Calculated properties

Q: What does r2SCAN+rVV10 give for RbHS₃ (No. 4)?
A: The zz component of the Rb electric-field-gradient tensor in its principal axis system is 3.96 ×10²¹ V/m², the η of the EFG at Rb is 0.54, the magnitude of e²qQ/h at the Rb site is 12.8 MHz, the maximum rubidium nuclear quadrupole resonance (NQR) frequency is 6.69 MHz, the zz component of the H electric-field-gradient tensor in its principal axis system is 1.07 ×10²¹ V/m² and the η of the EFG at H is 0.19.

Q: What does r2SCAN+rVV10 give for BaAgSb (No. 187)?
A: The zz component of the Sb electric-field-gradient tensor in its principal axis system is -14.3 ×10²¹ V/m², the η of the EFG at Sb is 0.00, the magnitude of e²qQ/h at the Sb site is 187 MHz and the maximum antimony nuclear quadrupole resonance (NQR) frequency is 56.2 MHz.

Q: What does r2SCAN+rVV10 give for As₂S₅ (No. 15)?
A: The zz component of the As electric-field-gradient tensor in its principal axis system is -16.7 ×10²¹ V/m², the η of the EFG at As is 0.17, the magnitude of e²qQ/h at the As site is 126 MHz and the maximum arsenic nuclear quadrupole resonance (NQR) frequency is 63.1 MHz.

Q: What does r2SCAN+rVV10 give for Y2AgTe (Cmcm)?
A: The zz component of the Ag electric-field-gradient tensor in its principal axis system is -8.47 ×10²¹ V/m², the η of the EFG at Ag is 0.23, the zz component of the Te electric-field-gradient tensor in its principal axis system is -2.42 ×10²¹ V/m² and the η of the EFG at Te is 0.22.